DD-PBE0 run on interstitial fluorine in amorphous gallium zinc oxide (Ga:Zn = 1:1), fluoride site at q = -1, bond lengths F–Zn 1.96 and 2.22 Å, F–Ga 1.98 Å, EF at the CBM, referenced to ½F2 (remark: a learned potential made the glass; not checked against measurements; one site in one model) finished: defect formation energy, q = -1 = -3.81 eV
DD-r2SCAN run on InGaZnO4 (indium gallium zinc oxide) (space group P2/m), vacancy–hydrogen defect pair (v_Ga–H_i), cation-ordered supercell, global-minimum configuration found per charge state (remark: not checked against measurements) finished: defect relaxation volume in charge state -2 at EF = E_VBM = 1.3 Å³, relaxation volume (charge state -2, electron reservoir at the CBM) = -6.1 Å³, strain derivative of the defect formation energy, dE_f/dε, for biaxial tension in the (001) plane, q = -2, EF at the VBM = -173 meV/%, dE_f/dε (uniaxial stress ∥ [100], tensile ε > 0, q = -2, EF = E_VBM) = -26 meV/%